Computed values

PBE gives the (11-20) surface of InGaPSb in R3m (8.6 Å film) a mean nearest-neighbour (NN) spacing of 2.534 Å, a slab thickness between the outermost nuclei of 7.735 Å and a minimum distance between any two atoms of 2.398 Å.
LDA gives the (11-20) surface of Al2PAs in R3m (7.9 Å film) (remark: doubtful: it includes the strain energy of another functional's geometry) a surface energy σ of 0.96 J m-2.
r2SCAN gives the (11-20) surface of ThAl2 in P6/mmm (6.6 Å film) a mean nearest-neighbour (NN) spacing of 2.797 Å, a slab thickness between the outermost nuclei of 4.577 Å and a minimum distance between any two atoms of 2.564 Å.
rSCAN predicts that In2Al8P5Sb5 in Cm (remark: doubtful: it includes the strain energy of another functional's geometry) has a formation energy from the elements of -0.40 eV per atom.
PBEsol gives Zn4TeSeS2 in P-42m a bulk modulus K of 66 GPa.
PET-OMat-S (machine-learned potential) gives a neutral B vacancy in calcite-type GaBO3 in R-3c (40-atom cell, from the pure elements) a formation energy E_f of 10.21 eV.
RPBE predicts that cubic perovskite cesium cadmium chloride has a bulk modulus K of 28 GPa.
MACE-MPA-0+D3(BJ) (machine-learned potential) gives an ordered Hf0.5Zr0.5O2(010) slab in Pc (15.1 Å thick film) a surface energy σ of 1.92 J m-2.
PBEsol predicts that Pt12Pd2Au in C2/m (remark: doubtful: it includes the strain energy of another functional's geometry) has a formation energy from the elements of 0.02 eV per atom.
PBE predicts that an YSc2N3(010) slab in C2/m (14.8 Å thick film) has a surface energy σ of 2.16 J m-2.
SCAN predicts that the point defect S_P in NaSnP in Cmc2_1 (ε_biaxial = +1%, strain plane (10-10) in the ordered-cell basis, doping level 1/8) (remark: doubtful: the moment doesn't fit the electron count, so bands are partly filled on this k-mesh) has a net spin magnetization integrated over the cell of 0.555 Bohr magnetons and a largest single-site spin moment (m_max) of 0.067 Bohr magnetons.
PBEsol gives an ordered Ga0.5Al0.5N(11-20) slab in P3m1 (6.3 Å thick film) an E_vac − E_CBM of 3.65 eV.
PBE predicts that the (110) surface of zinc-blende ZnSe in F-43m (12.2 Å film) has a mean nearest-neighbour (NN) spacing of 2.441 Å, a slab thickness between the outermost nuclei of 10.48 Å and a minimum distance between any two atoms of 2.413 Å.
r2SCAN gives α-cesium tin iodide a formation energy from the elements of -1.18 eV per atom.
PBEsol gives Be6ZnCdO8 in Imm2 a formation energy from the elements of -2.23 eV per atom.
SevenNet-0 (machine-learned potential) gives Pb2SnS2Se in P3m1 a frequency of the lowest Γ-point optical mode (negative values denote imaginary frequencies) of -37.46 cm^-1.
HSE06@PBE predicts that an ordered Sn0.5Ge0.5O2(100) slab in Cmmm (12.9 Å thick film) has a calculated VBM–CBM gap of 2.34 eV.
r2SCAN predicts that the point defect Si_Ga (site 2 of 2) in ordered In0.4Ga0.6Sb in C2 (1 in every 9 substituted) has a unit cell dimension a of 14.08 Å, a unit-cell edge length b of 6.332 Å, a c-axis length of 9.937 Å, an average distance from the impurity site to the 4 nearest atoms of 2.635 Å and a relative change in volume per atom of 0.947 %.
PBEsol predicts that a neutral Mg vacancy in MgGeN2 in P3m1 (36-atom cell) has a net spin magnetization integrated over the cell of 2 Bohr magnetons and a largest single-site spin moment (m_max) of 0.383 Bohr magnetons.
B3LYP gives the point defect Hg_Al in CuAlSi2O6 in C2/c (1 in every 4 substituted) a calculated largest energy gap near the Fermi level of 2.390 eV, a calculated energy of the lowest unoccupied state relative to the highest occupied state of 0.000 eV, a net spin magnetization integrated over the cell of 1 Bohr magnetons and a largest single-site spin moment (m_max) of 0.418 Bohr magnetons.
SevenNet-0 (machine-learned potential) gives a NiAs-type SnCu(10-10) slab (14.6 Å thick film) a surface energy σ of 0.53 J m-2.
PBE predicts that InGaAl2Sb4 in I-42m has a volume per atom of 31.4 Å^3/atom.
PBE predicts that a film, in (001) orientation, of Na2CuInP2 (roughly 7 Å in thickness, outermost Na sites occupied by K) has a workfunction of 1.56 eV.
LDA predicts that the point defect Ag_Hg in Cd2HgZnSe4 in P1 (1 in every 4 substituted) (remark: doubtful: it includes the strain energy of another functional's geometry) has a ΔE_sub of 1.04 eV.